First-principles data

compound & symmetry & method & remark & mixing energy relative to MoS$_{2}$ and MoSe$_{2}$ in the R3m structure [meV/atom] \\
\hline
Mo$_{2}$SeS$_{3}$ & Cm, no. 8 & GFN1-xTB (tight binding) & doubtful: it relaxed to a cell whose proportions differ from the given one's by over 8% & -16.35 \\